Calculations on the band of the antisymmetric C-H stretch of CH3 bonded to Si (2 modes per cell) at the reacting site after the step SiH3CH3(g) → SiH2CH3* + H* (at neighbouring atoms of two dimers in one row (bare Ge and bare Ge)) on clean Si(001)-(2×1) surface (supercell cross-section 2.4 nm²) with r2SCAN+rVV10 (remark: the product may have lower forms) yield a mean harmonic wavenumber weighted by IR intensity of 3099 cm⁻¹, an anharmonic frequency (Morse estimate) of 2969 cm⁻¹ and a harmonic wavenumber with deuterium substituted for hydrogen of 2293 cm⁻¹.